DFT results

Compound & Space group & System & Method & Remark & Pair interaction energy E_int (negative values indicate attraction) [eV] \\
\hline
monoclinic Zn2Cu5CdAu8 & Cm & far configuration & r2SCAN+SOC & doubtful: it includes the strain energy of another functional's geometry & -0.281 \\
orthorhombic BeMg7C16 & Immm & middle pair & PET-MAD-S 1.6 (machine-learned potential) & - & -0.275 \\
triclinic Mg5SbZn3S9 & P1 & dopants close together & SevenNet-0+D3(BJ) (machine-learned potential) & - & 0.035 \\
Rb2Sr4Bi2O9F & Pmmm & middle pair & r2SCAN+D4 & doubtful: the cell's symmetry or starting geometry may have kept it from a lower structure & 0.361 \\
monoclinic K8BC7 & P2 & far configuration & r2SCAN+rVV10 & doubtful: it includes the strain energy of another functional's geometry & 0.010 \\
monoclinic Zn6Cd3Se3AsTe5 & Cm & middle pair & SOGGA & doubtful: it includes the strain energy of another functional's geometry & -0.005 \\
triclinic IrAl7Pd8 & P1 & dopants close together & PBEsol & - & -0.838 \\
orthorhombic AlGa6CN6 & C2221 & far configuration & r2SCAN+D3(BJ)-ATM & doubtful & -0.045 \\
monoclinic Pd7CaTa8 & Cm & middle pair & PBEsol & - & -0.356 \\
hexagonal CdTa5S12 & P-62m & dopants close together & MACE-MPA-0 (machine-learned potential) & doubtful: it includes the strain energy of another functional's geometry & 1.597 \\
tetragonal PtNi5W2 & P-4m2 & far configuration & PBEsol & - & 0.019 \\
triclinic Zr2Hf8C7N & P1 & dopants close together & r²SCAN & doubtful & 0.054 \\